| Formula | Symmetry | Theory | Remark | ΔEf [eV atom⁻¹] |
|---|---|---|---|---|
| LaAlPAs | Cm | SCAN+rVV10 | - | -0.95 |
| Tl2Se5 | C2/m | HSE | doubtful: it includes the strain energy of another functional's geometry | -0.15 |
| Sr2SI2 | R-3m | LDA | - | -2.30 |
| WCo2Ni | I-4m2 | r2SCAN-L | doubtful: it includes the strain energy of another functional's geometry | 0.01 |